Computed values

Ba2SeS in R-3m, #166, N(Se) by r²SCAN+rVV10 with HSE06 band edges -> FWHM at 300 K of the luminescence from hole capture by a centre of charge -1 0.44 eV
alpha-zinc metaphosphate, N(O), frac. coords [0.15, 0.49, 0.46], Wyckoff symbol 8f by r²SCAN with HSE06 band edges (remark: further charges may be stable) -> emission FWHM at 300 K for electron capture in charge state 0 0.89 eV
(11-20)-oriented Rb3Sc2Cl9 surface in R-3c, #167, Rb2Cl2-terminated, with RbCl beneath, from the bulk band edges by r²SCAN+rVV10 -> ionisation energy 6.67 eV
monoclinic zirconium dioxide, (Hf(Zr) + La(Zr)) complex by r2SCAN meta-GGA -> (-1/0) CTL above the VBM 0.19 eV